Computed values

Ag<sub>3</sub>ZnAl<sub>6</sub> in P-3m1, No. 164, (10-10) surface, 10.2-Å-thick slab by hybrid DFT (HSE06) -> work function Φ 4.20 eV
Co<sub>2</sub>PtAl<sub>3</sub>, film with its surfaces parallel to the (110) planes, around 8 Å in thickness, indices relative to the ordered structure's axes by hybrid DFT (HSE06) (remark: doubtful) -> work function Φ 4.81 eV
Fe9PtPd2 in P-3m1, (0001) surface, 19.1 Å film by DFT-PBEsol -> work function Φ 4.90 eV
NbPt<sub>6</sub>Ni<sub>2</sub>, film with its surfaces parallel to the (100) planes, around 11 Å in thickness, indices relative to the ordered structure's axes by DFT (r2SCAN) -> work function Φ 5.10 eV
UB2C in Pmma, (001) surface, 8.1 Å film by rVV10+SOC -> work function Φ 4.64 eV
MgFeIr<sub>2</sub> in Fm-3m, No. 225, (110) surface, 4.3-Å-thick slab by MVS (remark: doubtful) -> work function Φ 4.13 eV
TaW<sub>6</sub>, film with its surfaces parallel to the (10-10) planes, approx. thickness: 10 Å, orientation: {541} (parent cubic basis), substitution: Nb for outermost W by hybrid DFT (HSE06) -> work function Φ 4.26 eV
TiVMoCo in P4mm, No. 99, (110) surface, 8.5-Å-thick slab by optB86b-vdW -> work function Φ 4.57 eV